Simulation summary

D022 niobium trialuminide / DFT (PBE) / DOS within ~0.2 eV of E$_{F}$: 0.138 states/eV per atom